{"formula": "Al3 Co2 Cu1", "sg": "#65", "xc": "r2SCAN", "formation energy [eV atom⁻¹]": -0.4}